First-principles data

A Ga atom (bonded to 5 O at 1.86 to 2.02 Å) (the 3rd highest in coupling of 3 such) in amorphous indium gallium oxide with an atomic In:Ga ratio of 1:5 (defect-free, quenched sample 7) was studied in HSE06 on r²SCAN geometries (remark: such values missed their lab check; a learned potential made the glass), where its quadrupole coupling C_Q of ⁷¹Ga equals -16.3 MHz.

A Ga atom (bonded to 4 O; 2.82 Å from the defect) at interstitial H (charge -1; as H on metal; nearest metals Ga at 1.5 Å, Ga at 2.7 Å, Ga at 2.8 Å, Ga at 3.2 Å and Zn at 3.4 Å) in amorphous gallium zinc oxide with an atomic Ga:Zn ratio of 5:1 was studied in LAK on r²SCAN geometries (remark: such values missed their lab check; a learned potential made the glass; usually not the lowest form at this charge), where its quadrupole coupling C_Q of ⁷¹Ga equals -7.9 MHz.

A Ga atom (bonded to 4 O at 1.80 to 1.90 Å) (the higher in coupling of 2 such) in amorphous Ga2O3 (defect-free, quenched sample 8) was studied in r²SCAN (remark: such values missed their lab check; a learned potential made the glass), where its quadrupole coupling C_Q of ⁷¹Ga equals 19.3 MHz and its field-gradient asymmetry η equals 0.80.